Calculated properties

When germanium replacing hafnium (Ge_Hf) in hafnium orthosilicate in I4_1/amd (charge +1, spin 1/2, about C1 symmetry, nucleus: O with 1 Si at 1.57 Å and 1 Hf at 2.08 Å, 2.56 Å from the atom with the most spin) is calculated with HSE06, the oxygen-17 hyperfine interaction tensor eigenvalue closest to zero is 2.86 MHz, the ¹⁷O A-tensor eigenvalue of intermediate magnitude is 2.99 MHz, the ¹⁷O principal hyperfine coupling constant (largest in magnitude) is -37.0 MHz and the core correction A1c to the ¹⁷O Fermi-contact hyperfine coupling is 11.1 MHz.

When the carbon-lanthanum pair (C_Al–La_Al) in corundum (aluminum oxide) (charge +2, spin 1/2, about C1 symmetry, nucleus: O with 2 Al at 1.83 to 1.85 Å, 1 O at 2.08 Å and 1 La at 2.14 Å, with the most spin) is calculated with HSE06, the oxygen-17 hyperfine interaction tensor eigenvalue closest to zero is -10.4 MHz, the ¹⁷O A-tensor eigenvalue of intermediate magnitude is -11.1 MHz, the ¹⁷O principal hyperfine coupling constant (largest in magnitude) is -266 MHz and the core correction A1c to the ¹⁷O Fermi-contact hyperfine coupling is 71.1 MHz.

We ran HSE06 on the gallium-hydrogen pair (Ga_Ti–H_i) in rutile titania (charge -1, spin 1/2, about C1 symmetry, nucleus: O with 3 Ti at 1.88 to 2.04 Å, 2.04 Å from the atom with the most spin) and found that its oxygen-17 hyperfine interaction tensor eigenvalue closest to zero is 0.79 MHz, its ¹⁷O A-tensor eigenvalue of intermediate magnitude is 7.41 MHz, its ¹⁷O principal hyperfine coupling constant (largest in magnitude) is 8.99 MHz and its core correction A1c to the ¹⁷O Fermi-contact hyperfine coupling is -1.11 MHz.

We ran HSE06 on the nitrogen-zirconium pair (N_O–Zr_Hf) in polar orthorhombic hafnia in Pca2_1 (charge 0, spin 1/2, on the O site with 3 Hf at a mean 2.10 Å, about C1 symmetry, nucleus: O with 3 Hf at 2.04 to 2.14 Å, 2.81 Å from the atom with the most spin) (remark: the electron may be partly the host's own) and found that its oxygen-17 hyperfine interaction tensor eigenvalue closest to zero is -5.27 MHz, its ¹⁷O A-tensor eigenvalue of intermediate magnitude is -5.37 MHz, its ¹⁷O principal hyperfine coupling constant (largest in magnitude) is -17.6 MHz and its core correction A1c to the ¹⁷O Fermi-contact hyperfine coupling is 3.15 MHz.

When the calcium-fluorine pair (Ca_Ga–F_O) in β-gallium(III) oxide in C2/m (charge +1, spin 1/2, on the O site with 3 Ga at a mean 1.91 Å and the Ga site with 6 O at a mean 2.00 Å, about C1 symmetry, nucleus: O with 3 Ga at 1.84 to 1.97 Å, 2.79 Å from the atom with the most spin) is calculated with HSE06, the oxygen-17 hyperfine interaction tensor eigenvalue closest to zero is -2.17 MHz, the ¹⁷O A-tensor eigenvalue of intermediate magnitude is -2.44 MHz, the ¹⁷O principal hyperfine coupling constant (largest in magnitude) is -36.5 MHz and the core correction A1c to the ¹⁷O Fermi-contact hyperfine coupling is 9.47 MHz.

When Bi on Si's site in Si2N2O in Cmc21 (charge -2, spin 1/2, about C1 symmetry, nucleus: O with 1 Si at 1.60 Å and 1 Bi at 2.08 Å, 2.08 Å from the atom with the most spin) is calculated with HSE06 (remark: this charge is never the stable one), the oxygen-17 hyperfine interaction tensor eigenvalue closest to zero is 4.91 MHz, the ¹⁷O A-tensor eigenvalue of intermediate magnitude is 7.37 MHz, the ¹⁷O principal hyperfine coupling constant (largest in magnitude) is -11.4 MHz and the core correction A1c to the ¹⁷O Fermi-contact hyperfine coupling is 2.93 MHz.

We ran HSE06 on the lithium-nitrogen pair (Li_Mg–N_O) in rock-salt magnesia (charge +1, spin 1/2, about C1 symmetry, nucleus: O with 5 Mg at 2.02 to 2.07 Å and 1 Li at 2.30 Å, 2.73 Å from the atom with the most spin) (remark: this charge is never the stable one) and found that its oxygen-17 hyperfine interaction tensor eigenvalue closest to zero is 0.42 MHz, its ¹⁷O A-tensor eigenvalue of intermediate magnitude is 0.48 MHz, its ¹⁷O principal hyperfine coupling constant (largest in magnitude) is -12.8 MHz and its core correction A1c to the ¹⁷O Fermi-contact hyperfine coupling is 3.40 MHz.

We ran HSE06 on the silicon-hydrogen pair (Si_Zr–H_i) in monoclinic zirconium dioxide in P2_1/c (charge 0, spin 1/2, about C1 symmetry, nucleus: O with 3 Zr at 2.10 to 2.20 Å, 2.63 Å from the atom with the most spin) (remark: this charge is never the stable one) and found that its oxygen-17 hyperfine interaction tensor eigenvalue closest to zero is -17.0 MHz, its ¹⁷O A-tensor eigenvalue of intermediate magnitude is -17.0 MHz, its ¹⁷O principal hyperfine coupling constant (largest in magnitude) is -29.6 MHz and its core correction A1c to the ¹⁷O Fermi-contact hyperfine coupling is 2.97 MHz.

When the aluminum-hydrogen pair (Al_Zr–H_i) in HZO in Pc (polar orthorhombic phase, Hf and Zr in alternate (001) planes, charge +1, spin 1/2, about C1 symmetry, nucleus: O with 1 Al at 1.97 Å, 2 Hf at 2.16 to 2.27 Å and 1 Zr at 2.39 Å, 2.53 Å from the atom with the most spin) is calculated with HSE06 (remark: a lower, rearranged state exists), the oxygen-17 hyperfine interaction tensor eigenvalue closest to zero is -0.12 MHz, the ¹⁷O A-tensor eigenvalue of intermediate magnitude is -0.16 MHz, the ¹⁷O principal hyperfine coupling constant (largest in magnitude) is -11.3 MHz and the core correction A1c to the ¹⁷O Fermi-contact hyperfine coupling is 2.85 MHz.

When the vacancy-vacancy pair (Vac_O–Vac_Si) in zircon (ZrSiO4) (charge -3, spin 1/2, about Cs symmetry, nucleus: O with 2 Zr at 1.92 to 2.00 Å, 4.57 Å from the atom with the most spin) is calculated with HSE06, the oxygen-17 hyperfine interaction tensor eigenvalue closest to zero is 0.09 MHz, the ¹⁷O A-tensor eigenvalue of intermediate magnitude is 0.36 MHz, the ¹⁷O principal hyperfine coupling constant (largest in magnitude) is -7.19 MHz and the core correction A1c to the ¹⁷O Fermi-contact hyperfine coupling is 1.69 MHz.

When silver replacing germanium (Ag_Ge) in rutile germania (charge -1, spin 1, about D2h symmetry, nucleus: O with 3 Ge at 1.87 to 1.90 Å, 4.46 Å from the atom with the most spin, mean of 8 alike) is calculated with HSE06, the oxygen-17 hyperfine interaction tensor eigenvalue closest to zero is -0.29 MHz, the ¹⁷O A-tensor eigenvalue of intermediate magnitude is -0.35 MHz, the ¹⁷O principal hyperfine coupling constant (largest in magnitude) is -2.54 MHz and the core correction A1c to the ¹⁷O Fermi-contact hyperfine coupling is 0.49 MHz.

When the tin-copper pair (Sn_Si–Cu_i) in quartz (silicon dioxide) in P3_221 (charge +2, spin 1/2, about C1 symmetry, nucleus: O with 2 Si at 1.65 to 1.67 Å and 1 Cu at 2.22 Å, 2.22 Å from the atom with the most spin) is calculated with HSE06, the oxygen-17 hyperfine interaction tensor eigenvalue closest to zero is -14.3 MHz, the ¹⁷O A-tensor eigenvalue of intermediate magnitude is -14.3 MHz, the ¹⁷O principal hyperfine coupling constant (largest in magnitude) is -34.1 MHz and the core correction A1c to the ¹⁷O Fermi-contact hyperfine coupling is 4.67 MHz.

We ran HSE06 on technetium replacing titanium (Tc_Ti) in tetragonal STO (charge 0, spin 3/2, about C1 symmetry, nucleus: O with 1 Ti at 1.90 Å, 1 Tc at 2.00 Å and 2 Sr at 2.67 to 2.72 Å, 2.0 Å from the atom with the most spin) (remark: some of the distortion may be the host's own) and found that its oxygen-17 hyperfine interaction tensor eigenvalue closest to zero is -1.00 MHz, its ¹⁷O A-tensor eigenvalue of intermediate magnitude is -1.13 MHz, its ¹⁷O principal hyperfine coupling constant (largest in magnitude) is 4.50 MHz and its core correction A1c to the ¹⁷O Fermi-contact hyperfine coupling is 2.17 MHz.

We ran HSE06 on copper replacing lanthanum (Cu_La) in hexagonal lanthana (charge -1, spin 1/2, about Cs symmetry, nucleus: O with 1 Cu at 2.05 Å and 3 La at 2.35 to 2.38 Å, 2.05 Å from the atom with the most spin) and found that its oxygen-17 hyperfine interaction tensor eigenvalue closest to zero is -28.0 MHz, its ¹⁷O A-tensor eigenvalue of intermediate magnitude is -28.1 MHz, its ¹⁷O principal hyperfine coupling constant (largest in magnitude) is -72.2 MHz and its core correction A1c to the ¹⁷O Fermi-contact hyperfine coupling is 11.9 MHz.

We ran HSE06 on Cd on Sn's site in rutile SnO2 in P42/mnm (charge 0, spin 1, about D2h symmetry, nucleus: O with 2 Sn at 2.04 Å and 1 Cd at 2.12 Å, 3.02 Å from the atom with the most spin, mean of 2 alike) and found that its oxygen-17 hyperfine interaction tensor eigenvalue closest to zero is -3.95 MHz, its ¹⁷O A-tensor eigenvalue of intermediate magnitude is -4.77 MHz, its ¹⁷O principal hyperfine coupling constant (largest in magnitude) is -61.9 MHz and its core correction A1c to the ¹⁷O Fermi-contact hyperfine coupling is 16.3 MHz.

We ran HSE06 on the germanium-hafnium pair (Ge_Y–Hf_Y) in cubic yttria (charge -1, spin 1/2, on the Y site with 6 O at a mean 2.28 Å and the Y site with 6 O at a mean 2.28 Å, about C1 symmetry, nucleus: O with 3 Y at 2.18 to 2.24 Å, 2.95 Å from the atom with the most spin) and found that its oxygen-17 hyperfine interaction tensor eigenvalue closest to zero is -6.95 MHz, its ¹⁷O A-tensor eigenvalue of intermediate magnitude is -7.28 MHz, its ¹⁷O principal hyperfine coupling constant (largest in magnitude) is -15.3 MHz and its core correction A1c to the ¹⁷O Fermi-contact hyperfine coupling is 1.89 MHz.

When the iron-oxygen pair (Fe_Ga–O_N) in wurtzite gallium(III) nitride in P6_3mc (charge +1, spin 5/2, about Cs symmetry, nucleus: O with 3 Ga at 2.02 to 2.04 Å and 1 Fe at 2.03 Å, part of the defect, 2.03 Å from the atom with the most spin) is calculated with HSE06, the oxygen-17 hyperfine interaction tensor eigenvalue closest to zero is -7.99 MHz, the ¹⁷O A-tensor eigenvalue of intermediate magnitude is -8.26 MHz, the ¹⁷O principal hyperfine coupling constant (largest in magnitude) is -14.3 MHz and the core correction A1c to the ¹⁷O Fermi-contact hyperfine coupling is 2.57 MHz.

We ran HSE06 on iridium replacing zinc (Ir_Zn) in wurtzite zinc(II) oxide in P6_3mc (charge +2, spin 1/2, about Cs symmetry, nucleus: O with 3 Zn at 2.01 to 2.03 Å and 1 Ir at 2.07 Å, 2.07 Å from the atom with the most spin) (remark: sensitive to the k-mesh; rough, as it's sensitive to the k-mesh) and found that its oxygen-17 hyperfine interaction tensor eigenvalue closest to zero is -0.05 MHz, its ¹⁷O A-tensor eigenvalue of intermediate magnitude is 1.44 MHz, its ¹⁷O principal hyperfine coupling constant (largest in magnitude) is -4.97 MHz and its core correction A1c to the ¹⁷O Fermi-contact hyperfine coupling is 0.79 MHz.